Relaxed structures from a DFT study of the recoil ejection of F from the surface of initially bare MgO(100), then modified (O replaced by 2 F: 2.8 per nm²)

They can include metastable forms, forms that only their symmetry keeps from distorting, and reference structures, such as a clean host or a free molecule. Many lattices were held, and may come from another functional. Learned potentials proposed many of the starting structures, and made any amorphous part.

A slab (8 F, 48 Mg and 44 O atoms), relaxed in r2SCAN with the first 32 atoms held:
100
Lattice="11.8655 0 0 0 11.8655 0 0 0 20.1" pbc="T T F"
O 1.464 1.476 2
O 4.431 1.476 2
O 7.397 1.476 2
O 10.364 1.476 2
Mg 2.948 2.96 2.04
Mg 5.915 2.96 2.04
Mg 8.881 2.96 2.04
Mg 11.847 2.96 2.04
O 1.464 4.442 2
O 4.431 4.442 2
O 7.397 4.442 2
O 10.364 4.442 2
Mg 2.948 5.926 2.04
Mg 5.915 5.926 2.04
Mg 8.881 5.926 2.04
Mg 11.847 5.926 2.04
O 1.464 7.408 2
O 4.431 7.408 2
O 7.397 7.408 2
O 10.364 7.408 2
Mg 2.948 8.892 2.04
Mg 5.915 8.892 2.04
Mg 8.881 8.892 2.04
Mg 11.847 8.892 2.04
O 1.464 10.375 2
O 4.431 10.375 2
O 7.397 10.375 2
O 10.364 10.375 2
Mg 2.948 11.859 2.04
Mg 5.915 11.859 2.04
Mg 8.881 11.859 2.04
Mg 11.847 11.859 2.04
O 5.923 0.001 4.118
O 11.839 0.001 4.118
Mg 1.473 1.462 4.134
Mg 4.422 1.461 4.134
Mg 7.402 1.481 4.101
Mg 10.359 1.481 4.101
O 2.948 2.959 4.139
O 5.912 2.959 4.126
O 8.881 2.959 4.108
O 11.85 2.959 4.126
Mg 7.402 4.438 4.101
Mg 10.359 4.438 4.101
Mg 1.473 4.457 4.134
Mg 4.423 4.457 4.134
O 5.923 5.918 4.118
O 8.881 5.928 4.126
O 11.839 5.917 4.118
Mg 1.496 7.44 4.082
Mg 4.399 7.44 4.082
Mg 7.383 7.417 4.134
Mg 10.378 7.417 4.134
O 2.947 8.892 4.055
O 8.881 8.892 4.139
Mg 1.495 10.344 4.082
Mg 4.399 10.343 4.082
Mg 7.382 10.366 4.134
Mg 10.378 10.367 4.134
O 8.881 11.856 4.126
O 2.948 5.942 4.168
O 5.897 8.892 4.168
O 11.864 8.892 4.168
O 2.948 11.842 4.168
F 1.317 7.262 6.061
F 4.576 7.262 6.061
F 1.318 10.521 6.061
F 4.576 10.521 6.061
Mg 5.995 0.074 6.181
Mg 11.766 0.073 6.181
O 7.416 1.494 6.234
O 10.345 1.494 6.234
Mg 2.948 2.959 6.212
Mg 5.917 2.959 6.202
Mg 8.881 2.959 6.188
Mg 11.845 2.959 6.202
O 7.416 4.424 6.234
O 10.345 4.424 6.234
Mg 5.995 5.844 6.181
Mg 11.766 5.844 6.181
Mg 8.881 5.923 6.202
Mg 8.881 8.892 6.212
Mg 8.881 11.861 6.202
O 1.446 1.471 6.264
O 4.449 1.471 6.264
O 1.446 4.448 6.264
O 4.449 4.448 6.264
O 7.392 7.391 6.264
O 10.369 7.391 6.264
O 7.392 10.393 6.264
O 10.369 10.393 6.264
Mg 2.948 0.036 6.416
Mg 2.947 5.881 6.416
Mg 5.957 8.892 6.415
Mg 11.802 8.892 6.415
F 2.949 6.938 8.044
F 0.994 8.893 8.044
F 4.903 8.892 8.044
F 2.948 10.847 8.044
Mg 2.947 8.892 8.068
